Calculated properties

With r2SCAN+rVV10, we obtain for a substrate-free ZrO2 film 5 cation layers thick, cut parallel to the (101) plane of the tetragonal P42/nmc crystal (reference cell for hkl: 3.6 × 3.6 × 5.2 Å, adsorbate loading per face: 1 NH3 per 45 Å²) (remark: not checked against measurements; sensitive to the arrangement of H) a vacuum-level difference ΔE_vac between the two sides (absolute value) of 0.01 eV and an ionisation energy change ΔIE from the bare film (bulk band-edge reference, two-face average) of -1.44 eV.